Simulation summary

| Crystal | Space group | System | Method | Remark | Result | experiment |
|---|---|---|---|---|---|---|
| ordered In$_{0.5}$Al$_{0.5}$Sb | P$\bar{4}$m2, #115 | neutral missing Sb atom (next to 4 Al), 32-atom simulation cell | GGA-PBEsol | - | computed HOMO-LUMO energy gap ΔE$_{HL}$ 0.000 eV | - |
| chalcopyrite AgGaSe2 | I-42d | Zr substituting for Ag, 1 in 8 | HSE | doubtful: the moment doesn't fit the electron count, so bands are partly filled on this k-mesh | computed width of the largest electronic gap close to E$_{F}$ 0.994 eV; computed HOMO-LUMO energy gap ΔE$_{HL}$ 0.000 eV; total magnetization of the cell 2.5 μB; maximum spin magnetic moment on a single atom 1.096 μB | undoped AgGaSe2 (I-42d): band gap = 1.83 eV (direct) |
| intermetallic ScNbCo$_{4}$ | F$\bar{4}$3m, #216 | neutral Nb-on-Sc antisite defect, 24-atom host supercell, chemical potentials taken from the elemental phases | r²SCAN | doubtful: the cells may be in different spin or electronic states, so their differences needn't come from the stated change | E$_{form}$ -1.47 eV | - |
| intermetallic Ta$_{2}$Mo | I4/mmm, #139 | (110) facet, film thickness 4.5 Å | rMS-RPBEl | doubtful | electronic density of states near the Fermi level (within about 0.2 eV) 1.214 states/eV per atom | - |
| popovite (As$_{2}$Cu$_{5}$O$_{10}$) | - | - | SOGGA11-X | - | computed width of the largest electronic gap close to E$_{F}$ 5.470 eV; computed HOMO-LUMO energy gap ΔE$_{HL}$ 5.470 eV; maximum spin magnetic moment on a single atom 0.806 μB | - |
| intermetallic Be$_{17}$Hf$_{2}$ | R$\bar{3}$m, #166 | neutral missing Be atom (12-fold site), 38-atom simulation cell | GGA-PBEsol | - | electronic density of states near the Fermi level (within about 0.4 eV) 0.189 states/eV per atom | - |
| InSbSe | Pm, #6 | two-dimensional crystal, layer count 1 | PBEsol+D3 | doubtful | EA 3.82 eV | - |
| intermetallic FeCoPtNi | R3m, #160 | - | HSE | - | computed band-gap energy 0.00 eV | - |
| ordered HfS$_{1.5}$Se$_{0.5}$ | Pm, #6 | two-dimensional crystal, 3-layer slab | r2SCAN+D3(BJ) | - | computed band-gap energy 1.19 eV | - |
| SrLa2RuO6 | R-3 | - | HLE16 | - | maximum spin magnetic moment on a single atom 1.717 μB | - |
| intermetallic WAl$_{5}$ | P6$_{3}$22, #182 | Sb at the W position, site fraction 1/8 | PET-OMat-S (machine-learned potential) | - | substitution energy 3.27 eV | - |
| intermetallic Ru$_{4}$Ir$_{5}$Co$_{3}$ | P3m1, #156 | - | SCAN+rVV10 | doubtful: it includes the strain energy of another functional's geometry | formation energy from the elements 0.08 eV/atom | - |
| Ca2Cu4ZnSi3 | P-4m2 | neutral Cu-on-Si antisite (4-fold site), 30-atom cell | r²SCAN | - | average outward movement of the atoms coordinating the defect site 0.063 Å; greatest distance moved by any host atom 0.081 Å | - |
| lithium cadmium indium telluride (LiCd$_{2}$InTe$_{4}$) | I$\bar{4}$2m, #121 | Si at the In position, site fraction 1/4 | PET-OMat-S (machine-learned potential) | - | substitution energy 1.45 eV | - |
| Mo$_{6}$NS$_{11}$Se$_{12}$Ta$_{6}$ | - | two-dimensional crystal | r²SCAN | doubtful | WF 5.92 eV | - |
| titanium tantalum carbide (Ti$_{3}$TaC$_{2}$) | P6$_{3}$/mmc, #194 | - | r²SCAN | - | lattice parameter a 3.025 Å; lattice constant c 19.64 Å | - |